Computed values

## α-MnMoO4 (C2/m), temperature: 300
Boltzmann equation in PET-OMat, on a structure that the potential relaxed and DFT didn't results
average fractional linewidth Γ/ω at T = 300 K from the phonon BTE with an ML potential: 7.43 %
ratio of coherences' conductivity κC to total lattice thermal conductivity at 300 K (Boltzmann equation, machine-learned force field): 34.34 %
4ph share of the total scattering rate of heat-carrying phonons at 300 K (phonon BTE with an ML potential): 22.6 %
phonon mean free path at 50% cumulative lattice thermal conductivity at 300 K (BTE, machine-learning potential): 8.8 nm